DFT results

| compound | symmetry | expt. | method | remark | result |
|---|---|---|---|---|---|
| Sr5SeS4 | C2/m | - | r²SCAN+rVV10 | - | ω_max 282 cm-1; ωLO,max at Γ 282 cm-1; centroid of the phonon DOS 154 cm-1; first-moment Debye temperature 296 K; width of the largest phonon bandgap 0 cm-1; ZPE 28.7 meV atom⁻¹ |
| CdThMo3O12 | P63/m, no. 176 | - | DFT (r2SCAN) | - | ω_max 991 cm-1; centroid of the phonon DOS 366 cm-1; first-moment Debye temperature 701 K; width of the largest phonon bandgap 338 cm-1; ZPE 68.0 meV atom⁻¹; specific heat capacity at constant volume cV (T = 298 K) 0.389 J g⁻¹ K⁻¹ |
| V3Sb2S6 | P63/mcm, no. 193 | - | DFT (r2SCAN) | - | ω_max 456 cm-1; centroid of the phonon DOS 247 cm-1; first-moment Debye temperature 474 K; width of the largest phonon bandgap 10 cm-1; ZPE 45.9 meV atom⁻¹; specific heat capacity at constant volume cV (T = 298 K) 0.406 J g⁻¹ K⁻¹ |
| ZnAlPSe | R3m, no. 160 | - | DFT (r2SCAN) | - | ω_max 473 cm-1; ωLO,max at Γ 473 cm-1; centroid of the phonon DOS 230 cm-1; first-moment Debye temperature 442 K; width of the largest phonon bandgap 40 cm-1; ZPE 42.9 meV atom⁻¹ |
| ZrGe2O6 | C2/c, no. 15 | - | DFT (r2SCAN) | - | ω_max 990 cm-1; ωLO,max at Γ 990 cm-1; centroid of the phonon DOS 406 cm-1; first-moment Debye temperature 779 K; width of the largest phonon bandgap 79 cm-1; ZPE 75.5 meV atom⁻¹ |
| SrRhSbO6 | P312 | - | DFT (r2SCAN) | has imaginary modes; may be too low, without LO-TO splitting | ω_max 680 cm-1 |
| InSbTe3 | P21/m, no. 11 | - | r²SCAN+rVV10 | may be too low, without LO-TO splitting | ω_max 176 cm-1 |
| rock-salt ScSb | Fm-3m | - | r²SCAN+rVV10 | - | ω_max 247 cm-1; centroid of the phonon DOS 154 cm-1; first-moment Debye temperature 296 K; width of the largest phonon bandgap 25 cm-1; ZPE 28.7 meV atom⁻¹; specific heat capacity at constant volume cV (T = 298 K) 0.284 J g⁻¹ K⁻¹ |
| BaInIO6 | P312, no. 149 | - | DFT (r2SCAN) | - | ω_max 712 cm-1; ωLO,max at Γ 712 cm-1; centroid of the phonon DOS 354 cm-1; first-moment Debye temperature 680 K; width of the largest phonon bandgap 61 cm-1; ZPE 65.9 meV atom⁻¹ |
| Sr3AgBiO6 | R-3c, no. 167 | - | DFT (r2SCAN) | - | ω_max 585 cm-1; centroid of the phonon DOS 245 cm-1; first-moment Debye temperature 470 K; width of the largest phonon bandgap 53 cm-1; ZPE 45.6 meV atom⁻¹; specific heat capacity at constant volume cV (T = 298 K) 0.351 J g⁻¹ K⁻¹ |
| Co3GaAl2 | P4/mmm, no. 123 | - | DFT (r2SCAN) | - | ω_max 419 cm-1; centroid of the phonon DOS 254 cm-1; first-moment Debye temperature 486 K; width of the largest phonon bandgap 0 cm-1; ZPE 47.2 meV atom⁻¹; specific heat capacity at constant volume cV (T = 298 K) 0.437 J g⁻¹ K⁻¹ |
| BaLaCuSe3 | Pnma, no. 62 | - | r²SCAN+rVV10 | - | ω_max 216 cm-1; ωLO,max at Γ 216 cm-1; centroid of the phonon DOS 118 cm-1; first-moment Debye temperature 226 K; width of the largest phonon bandgap 0 cm-1; ZPE 21.9 meV atom⁻¹ |
| BaCaMgSbAs | Cmc21, no. 36 | - | r²SCAN+rVV10 | - | ω_max 311 cm-1; ωLO,max at Γ 296 cm-1; centroid of the phonon DOS 141 cm-1; first-moment Debye temperature 270 K; width of the largest phonon bandgap 9 cm-1; ZPE 26.2 meV atom⁻¹ |
| RbHf2(PO4)3 | R-3c, no. 167 | - | DFT (r2SCAN) | - | ω_max 1229 cm-1; centroid of the phonon DOS 469 cm-1; first-moment Debye temperature 900 K; width of the largest phonon bandgap 364 cm-1; ZPE 87.3 meV atom⁻¹; specific heat capacity at constant volume cV (T = 298 K) 0.413 J g⁻¹ K⁻¹ |
| Sr2TiO3F2 | P4/nmm | - | DFT (r2SCAN) | - | ω_max 893 cm-1; centroid of the phonon DOS 295 cm-1; first-moment Debye temperature 565 K; width of the largest phonon bandgap 74 cm-1; ZPE 54.8 meV atom⁻¹; specific heat capacity at constant volume cV (T = 298 K) 0.533 J g⁻¹ K⁻¹ |
| Ca2BiHfO6 | R3, no. 146 | - | DFT (r2SCAN) | may be too low, without LO-TO splitting | ω_max 677 cm-1 |
| fergusonite DyNbO4 | - | - | DFT (r2SCAN) | - | ω_max 844 cm-1; ωLO,max at Γ 844 cm-1; centroid of the phonon DOS 363 cm-1; first-moment Debye temperature 697 K; width of the largest phonon bandgap 38 cm-1; ZPE 67.6 meV atom⁻¹ |
| La2(SO4)3 | R-3c | - | DFT (r2SCAN) | - | ω_max 1246 cm-1; ωLO,max at Γ 1246 cm-1; centroid of the phonon DOS 474 cm-1; first-moment Debye temperature 910 K; width of the largest phonon bandgap 403 cm-1; ZPE 88.2 meV atom⁻¹ |
| SrCo2V2O8 | I41cd, no. 110 | - | r²SCAN+U | - | ω_max 927 cm-1; centroid of the phonon DOS 368 cm-1; first-moment Debye temperature 706 K; width of the largest phonon bandgap 270 cm-1; ZPE 68.4 meV atom⁻¹; specific heat capacity at constant volume cV (T = 298 K) 0.563 J g⁻¹ K⁻¹ |
| Ba2BiInS5 | Cmc21 | - | r²SCAN+rVV10 | - | ω_max 347 cm-1; ωLO,max at Γ 347 cm-1; centroid of the phonon DOS 157 cm-1; first-moment Debye temperature 301 K; width of the largest phonon bandgap 12 cm-1; ZPE 29.2 meV atom⁻¹ |
| K3(B12H12)Br | R-3m, no. 166 | - | DFT (r2SCAN) | - | ω_max 2627 cm-1; centroid of the phonon DOS 915 cm-1; first-moment Debye temperature 1755 K; width of the largest phonon bandgap 1438 cm-1; ZPE 170.1 meV atom⁻¹; specific heat capacity at constant volume cV (T = 298 K) 0.869 J g⁻¹ K⁻¹ |
| FeCr4F12 | Immm, no. 71 | - | r²SCAN+U | has imaginary modes; may be too low, without LO-TO splitting | ω_max 564 cm-1 |
| K7Ta(SO4)6 | R-3, no. 148 | - | DFT (r2SCAN) | - | ω_max 1267 cm-1; ωLO,max at Γ 1267 cm-1 |
| Fe2PdO5 | C2/c, no. 15 | - | r²SCAN+U | - | ω_max 714 cm-1; ωLO,max at Γ 713 cm-1; centroid of the phonon DOS 380 cm-1; first-moment Debye temperature 728 K; width of the largest phonon bandgap 42 cm-1; ZPE 70.6 meV atom⁻¹ |
| BaGa2O3S | Imm2, no. 44 | - | DFT (r2SCAN) | - | ω_max 810 cm-1; ωLO,max at Γ 810 cm-1; centroid of the phonon DOS 297 cm-1; first-moment Debye temperature 571 K; width of the largest phonon bandgap 96 cm-1; ZPE 55.3 meV atom⁻¹ |
| Ba6N2Te3 | R-3c, no. 167 | - | r²SCAN+rVV10 | - | ω_max 391 cm-1; ωLO,max at Γ 389 cm-1; centroid of the phonon DOS 119 cm-1; first-moment Debye temperature 228 K; width of the largest phonon bandgap 38 cm-1; ZPE 22.1 meV atom⁻¹ |
| Fe6Ga5 | C2/m | - | DFT (r2SCAN) | - | ω_max 303 cm-1; centroid of the phonon DOS 179 cm-1; first-moment Debye temperature 343 K; width of the largest phonon bandgap 0 cm-1; ZPE 33.3 meV atom⁻¹; specific heat capacity at constant volume cV (T = 298 K) 0.375 J g⁻¹ K⁻¹ |
| LiPd | P-6m2, no. 187 | - | DFT (r2SCAN) | - | ω_max 458 cm-1; centroid of the phonon DOS 231 cm-1; first-moment Debye temperature 443 K; width of the largest phonon bandgap 0 cm-1; ZPE 43.0 meV atom⁻¹; specific heat capacity at constant volume cV (T = 298 K) 0.389 J g⁻¹ K⁻¹ |
| Rh2O3(II)-type Ga2O3 | - | Ga2O3 (C2/m): Debye temperature 738 K | DFT (r2SCAN) | - | ω_max 737 cm-1; centroid of the phonon DOS 385 cm-1; first-moment Debye temperature 739 K; width of the largest phonon bandgap 0 cm-1; ZPE 71.6 meV atom⁻¹; specific heat capacity at constant volume cV (T = 298 K) 0.493 J g⁻¹ K⁻¹ |
| skutterudite CeRu4P12 | - | - | DFT (r2SCAN) | may be too low, without LO-TO splitting | ω_max 478 cm-1 |
| AgPN2 | I-42d, no. 122 | - | DFT (r2SCAN) | - | ω_max 1131 cm-1; ωLO,max at Γ 1131 cm-1; centroid of the phonon DOS 471 cm-1; first-moment Debye temperature 904 K; width of the largest phonon bandgap 215 cm-1; ZPE 87.6 meV atom⁻¹ |
| Li2C2 | Immm, no. 71 | - | DFT (r2SCAN) | - | ω_max 1936 cm-1; centroid of the phonon DOS 457 cm-1; first-moment Debye temperature 877 K; width of the largest phonon bandgap 1388 cm-1; ZPE 85.0 meV atom⁻¹; specific heat capacity at constant volume cV (T = 298 K) 1.96 J g⁻¹ K⁻¹ |